r²SCAN run on Ti3Ge (Cmcm), (100) surface, 9.0 Å film finished: E_surf = 2.44 J/m2
HSEsol run on Ga5RuY (P4/mmm) finished: density of states within about 0.4 eV of the Fermi energy = 0.276 states/eV per atom
r²SCAN run on Ni5VAs (P4/mmm) finished: volume = 12.0 A^3/atom
r²SCAN run on Ba2WInO6 (Fm-3m), neutral O vacancy, 30-atom cell, from the pure elements finished: E_form = 4.57 eV
HSE run on BaTeO4 (P21/c), P substituting for O (site 2 of 4), 1 in 32 finished: average distance from the dopant site to its 2 nearest neighbors = 2.460 Å, volume change per atom = 2.083 %
GGA-PBEsol run on CuAl (P2_1/m), (010)-oriented surface, 11.9 Å film finished: density of states within about 0.2 eV of the Fermi energy = 0.327 states/eV per atom
r²SCAN run on InNbTa (I4mm), (100)-oriented surface, 6.9 Å film finished: workfunction = 3.55 eV
vdW-DF3-opt1 run on Ta6Nb5 (C2/m), (001) surface, 18.5 Å film (remark: doubtful: it includes the strain energy of another functional's geometry) finished: E_surf = 2.84 J/m2
HSE run on ordered Cd0.4Zn0.6Se0.4Te0.6 (Cm) finished: ΔHf = -0.68 eV per atom
GFN1-xTB (tight binding) run on ordered In0.25Ga0.5Al0.25P0.5As0.5 (Fmm2) finished: bulk modulus = 68 GPa
PET-OMat-S+D3(BJ) (machine-learned potential) run on Ba2SnBi2 (C2/m) finished: bulk modulus = 29 GPa
r²SCAN run on Pt7SrBa2B2 (C2/m), neutral barium vacancy, 36-atom cell finished: density of states within about 0.4 eV of the Fermi energy = 0.270 states/eV per atom
MACE-MPA-0 (machine-learned potential) run on NiCo2Fe2 (R3m) finished: VRH shear modulus G = 40.41 GPa, Young's modulus (Voigt–Reuss–Hill average) = 111.4 GPa, stiffness matrix element C11 = 257.0 GPa, stiffness matrix element C12 = 110.1 GPa, stiffness matrix element C13 = 89.08 GPa, stiffness matrix element C33 = 290.9 GPa
GGA-PBEsol run on VTl3Se4 (I-43m), chlorine-on-selenium substitution, 1 in 16 finished: total spin moment per cell = 0.999 μB, maximum site-projected spin moment = 0.875 μB
r²SCAN run on Al7PSb6 (I-4m2), boron-on-aluminum substitution (site 1 of 4), 1 in 14 finished: unit cell dimension a = 4.255 Å, c lattice constant = 41.99 Å, average distance from the dopant site to its 4 nearest neighbors = 2.351 Å, volume change per atom = -3.143 %
r²SCAN run on IrCaO3 (R-3), (0001)-oriented surface, 4.8 Å film finished: E_surf = 0.90 J/m2
GGA-PBEsol run on V2FeAg2RbO8 (P-3), neutral vanadium antisite on the silver site, 42-atom cell (remark: not the ground state; doubtful: the moment doesn't fit the electron count, so bands are partly filled on this k-mesh) finished: calculated widest gap in the density of states around EF = 0.748 eV, calculated ε(lowest unoccupied) − ε(highest occupied) = 0.000 eV
OFR2 run on Ti3N (P6_322), neutral argon interstitial defect, 24-atom cell, N-rich (remark: doubtful: it includes the strain energy of another functional's geometry) finished: E_form = 6.18 eV
r²SCAN run on Ni2Pd9Te (P4/mmm), neutral palladium vacancy (site 4 of 4), 24-atom cell (remark: doubtful: the cells may be in different spin or electronic states, so their differences needn't come from the stated change) finished: density of states within about 0.4 eV of the Fermi energy = 0.933 states/eV per atom, spin polarisation near the Fermi level = -33.86 %, total spin moment per cell = 8.032 μB, maximum site-projected spin moment = 1.205 μB
r2SCAN+D3(BJ)-ATM run on PdPt2 (I4/mmm), (110)-oriented surface, 3.9 Å film finished: workfunction = 5.58 eV
GGA-PBEsol run on Al3Ni2Pt (P-3m1) finished: volume = 12.7 A^3/atom
MACE-MPA-0 (machine-learned potential) run on SnHg2Rb2I4 (I4/mmm), (101)-oriented surface, 6.3 Å film finished: E_surf = 0.07 J/m2
HSE run on AgSr2O2Br (R-3m), lead-on-silver substitution, 1 in 4 finished: calculated widest gap in the density of states around EF = 1.511 eV, calculated ε(lowest unoccupied) − ε(highest occupied) = 0.836 eV, total spin moment per cell = 1 μB, maximum site-projected spin moment = 0.226 μB
PET-OMat-S (machine-learned potential) run on SnIrRuMg (F-43m) finished: ΔHf = -0.27 eV per atom